First-principles data

- CsNaIn2Si2 [No. 99]: r²SCAN volume 30.9 Å³ per atom
- NiRh2Zn3 [No. 123]: BEEF-vdW volume 13.5 Å³ per atom